With DFT (r2SCAN), we obtain for Pt$_{5}$Ta$_{3}$ (P4/mmm, #123) a reflectance at 450 nm of 49 %, a reflectance at 550 nm of 48 %, a reflectance at 633 nm of 45 % and a reflectance at 650 nm of 44 %. With DFT (r2SCAN), we obtain for Zr4Cu2In5 (P2/m) a reflectance at 450 nm of 50 %, a reflectance at 550 nm of 54 %, a reflectance at 633 nm of 55 % and a reflectance at 650 nm of 56 %. With DFT (r2SCAN), we obtain for YZrRu4 (F-43m) a reflectance at 450 nm of 73 %, a reflectance at 550 nm of 78 %, a reflectance at 633 nm of 74 % and a reflectance at 650 nm of 73 %. With DFT (r2SCAN), we obtain for Zn$_{2}$AuMg$_{3}$ (Cmmm, #65) a reflectance at 450 nm of 81 %, a reflectance at 550 nm of 89 %, a reflectance at 633 nm of 89 % and a reflectance at 650 nm of 89 %. With r²SCAN+U, we obtain for MoCr$_{2}$MnO$_{8}$ (Cmmm, #65) a reflectance at 450 nm of 21 %, a reflectance at 550 nm of 27 %, a reflectance at 633 nm of 29 % and a reflectance at 650 nm of 28 %. Calculations on CuPd$_{3}$Ca$_{2}$ (R-3m, #166) with DFT (r2SCAN) yield a reflectance at 450 nm of 50 %, a reflectance at 550 nm of 58 %, a reflectance at 633 nm of 58 % and a reflectance at 650 nm of 59 %. With DFT (r2SCAN), we obtain for BiPd$_{9}$Ca$_{2}$ (P4/mmm, #123) a reflectance at 450 nm of 55 %, a reflectance at 550 nm of 55 %, a reflectance at 633 nm of 54 % and a reflectance at 650 nm of 55 %. With DFT (r2SCAN), we obtain for SnPd$_{2}$La$_{2}$P (P-6m2, #187) a reflectance at 450 nm of 39 %, a reflectance at 550 nm of 42 %, a reflectance at 633 nm of 42 % and a reflectance at 650 nm of 42 %. Calculations on Y$_{2}$ScCBi (P4/mmm, #123) with DFT (r2SCAN) yield a reflectance at 450 nm of 33 %, a reflectance at 550 nm of 33 %, a reflectance at 633 nm of 38 % and a reflectance at 650 nm of 41 %. With DFT (r2SCAN), we obtain for Zn$_{4}$MoHf$_{5}$ (P4/mmm, #123) a reflectance at 450 nm of 50 %, a reflectance at 550 nm of 52 %, a reflectance at 633 nm of 53 % and a reflectance at 650 nm of 53 %. Calculations on Ti$_{2}$ZrMgN (P4/mmm, #123) with DFT (r2SCAN) yield a reflectance at 450 nm of 48 %, a reflectance at 550 nm of 52 %, a reflectance at 633 nm of 51 % and a reflectance at 650 nm of 52 %. With r²SCAN+rVV10, we obtain for La$_{4}$SbAs$_{2}$Se (P2/m, #10) a reflectance at 450 nm of 32 %, a reflectance at 550 nm of 31 %, a reflectance at 633 nm of 32 % and a reflectance at 650 nm of 32 %. Calculations on Rh2PtZn8 (Immm) with DFT (r2SCAN) yield a reflectance at 450 nm of 51 %, a reflectance at 550 nm of 57 %, a reflectance at 633 nm of 58 % and a reflectance at 650 nm of 58 %. With DFT (r2SCAN), we obtain for Ag3ZnAl3 (R3m) a reflectance at 450 nm of 74 %, a reflectance at 550 nm of 73 %, a reflectance at 633 nm of 73 % and a reflectance at 650 nm of 73 %. Calculations on Zn$_{2}$NiZr (F-43m, #216) with DFT (r2SCAN) yield a reflectance at 450 nm of 45 %, a reflectance at 550 nm of 42 %, a reflectance at 633 nm of 51 % and a reflectance at 650 nm of 53 %. With DFT (r2SCAN), we obtain for FePd6In (P4/mmm) a reflectance at 450 nm of 64 %, a reflectance at 550 nm of 66 %, a reflectance at 633 nm of 66 % and a reflectance at 650 nm of 66 %. With DFT (r2SCAN), we obtain for Rh$_{3}$Sr (R-3m, #166) a reflectance at 450 nm of 61 %, a reflectance at 550 nm of 68 %, a reflectance at 633 nm of 68 % and a reflectance at 650 nm of 68 %. Calculations on Zn$_{3}$RhLa$_{2}$ (Pmm2, #25) with DFT (r2SCAN) yield a reflectance at 450 nm of 55 %, a reflectance at 550 nm of 57 %, a reflectance at 633 nm of 63 % and a reflectance at 650 nm of 65 %. Calculations on TmAgPb (P-62m) with DFT (r2SCAN) yield a reflectance at 450 nm of 55 %, a reflectance at 550 nm of 53 %, a reflectance at 633 nm of 50 % and a reflectance at 650 nm of 49 %. With DFT (r2SCAN), we obtain for SrAg2In2 (C2/m) a reflectance at 450 nm of 59 %, a reflectance at 550 nm of 66 %, a reflectance at 633 nm of 73 % and a reflectance at 650 nm of 74 %. Calculations on InZr$_{4}$Mg (Cmmm, #65) with DFT (r2SCAN) yield a reflectance at 450 nm of 53 %, a reflectance at 550 nm of 55 %, a reflectance at 633 nm of 55 % and a reflectance at 650 nm of 56 %. Calculations on GaCu$_{4}$Ba$_{2}$Ge$_{3}$ (P-4m2, #115) with DFT (r2SCAN) yield a reflectance at 450 nm of 32 %, a reflectance at 550 nm of 49 %, a reflectance at 633 nm of 59 % and a reflectance at 650 nm of 59 %. With DFT (r2SCAN), we obtain for SnPd$_{6}$Ba$_{2}$Ge (C2/m, #12) a reflectance at 450 nm of 54 %, a reflectance at 550 nm of 50 %, a reflectance at 633 nm of 49 % and a reflectance at 650 nm of 49 %. With DFT (r2SCAN), we obtain for ReV$_{2}$Si (Ama2, #40) a reflectance at 450 nm of 59 %, a reflectance at 550 nm of 59 %, a reflectance at 633 nm of 60 % and a reflectance at 650 nm of 60 %.